Computed values

At the r2SCAN+U level, triclinic FeCu2F6 (space group No. 2) shows a volume of 11.7 Å³/atom. According to DFT-r2SCAN, rhombohedral Ni2NbHf (space group No. 166) has a volume of 14.8 Å³/atom. At the DFT-r2SCAN level, triclinic AlInSi2S6 (space group No. 1) shows a volume of 23.0 Å³/atom. According to DFT-r2SCAN, orthorhombic Ru3TiB2 (space group No. 38) (spin-unpolarized) has a volume of 11.3 Å³/atom.